DFT results

beta-Si$_3$N$_4$, C-O pair (C$_{Si}$–O$_{i}$), charge -1, spin 1/2, about C1 symmetry, nucleus: N with 3 Si at 1.73 to 1.75 Å, 2.75 Å from the atom with the most spin / HSE06 (remark: this charge is never the stable one) / isotropic ¹⁴N hyperfine coupling a 3.53 MHz / axial ¹⁴N hyperfine coupling b (A∥ = a + 2b) 1.70 MHz / quadrupole coupling eQVzz/h of ¹⁴N -2.32 MHz / field-gradient asymmetry η 0.09 / net spin on the atom (in its Voronoi cell) 0.027 electrons / net s spin on the atom (in its PAW sphere) 0.002 electrons
wurtzite GaN (P63mc), Ge on Ga's site next to a vacancy of Ga, charge 0, spin 1, about C1 symmetry, nucleus: N with 3 Ga at 1.92 to 1.93 Å, with the most spin / PBEsol on HSE06 geometries / isotropic ¹⁴N hyperfine coupling a 11.8 MHz / axial ¹⁴N hyperfine coupling b (A∥ = a + 2b) 14.8 MHz / quadrupole coupling eQVzz/h of ¹⁴N 2.53 MHz / net spin on the atom (in its Voronoi cell) 0.657 electrons